barium nickelate (P6$_{3}$mc, hexagonal), (11$\bar{2}$0) slab, 8.4 Å film / r2SCAN / electron affinity (EA) 4.17 eV
potassium tin tribromide (Cmcm, orthorhombic), (100) slab, 4.3 Å film / PBEsol / electron affinity (EA) 2.70 eV
Ge$_{9}$C (Imm2, orthorhombic), (100) slab, 7.7 Å film / vdW-DF2 / electron affinity (EA) 4.75 eV
ordered Cd$_{0.4}$Zn$_{0.6}$S (C2, monoclinic), (100) slab, 17.6 Å film / HISS / electron affinity (EA) 4.08 eV
trigonal Cl₆InNiRb(112̄0) surface (P312, No. 149), 6.3 Å film / SOGGA / electron affinity (EA) 5.61 eV
ScIn$_{3}$S$_{6}$ (P2$_{1}$/m, monoclinic), (010) slab, 3.8 Å film / PBEsol / electron affinity (EA) 4.78 eV
Pb$_{3}$Sn$_{2}$S$_{2}$Te$_{3}$ (Cm, monoclinic), (010) slab, 4.4 Å film / HISS+SOC / electron affinity (EA) 3.54 eV
Ba$_{2}$CaUO$_{6}$ (P2$_{1}$/c, monoclinic), (010) slab, 12.2 Å film / r2SCAN / electron affinity (EA) 3.27 eV
α-cristobalite germanium dioxide (P4$_{1}$2$_{1}$2, tetragonal), (100) slab, 5.0 Å film / HSE06 / electron affinity (EA) 4.01 eV
ordered Mg$_{0.75}$Zn$_{0.25}$O (Imm2, orthorhombic), (100) slab, 7.0 Å film / mBEEF / electron affinity (EA) 2.62 eV
PdNiF$_{6}$ (R$\bar{3}$, rhombohedral), (11$\bar{2}$0) slab, 4.9 Å film / r2SCAN / electron affinity (EA) 7.48 eV
orthorhombic yttrium orthoferrite (Pnma, orthorhombic), (100) slab, 5.5 Å film / HSE06 (remark: doubtful: the run may have ended in a false, metastable or unconverged electronic or spin state) / electron affinity (EA) 3.90 eV
ordered Cd$_{0.6}$Zn$_{0.4}$Se$_{0.4}$Te$_{0.6}$ (R3m, rhombohedral), (11$\bar{2}$0) slab, 8.7 Å film / r2SCAN / electron affinity (EA) 3.82 eV
Ge$_{6}$SiC (R3m, rhombohedral), (11$\bar{2}$0) slab, 3.8 Å film / PBEsol / electron affinity (EA) 4.39 eV
ordered W$_{0.5}$Mo$_{0.5}$S$_{0.5}$Se$_{1.5}$, In at the W position in a sheet, 1 in 6 / r2SCAN+rVV10 (remark: doubtful) / electron affinity (EA) 5.19 eV
alumina (Cmc2$_{1}$, orthorhombic), (100) slab, 14.6 Å film / HSE06 / electron affinity (EA) 6.22 eV [experiment: Al2O3 (amorphous): electron affinity = 3 eV]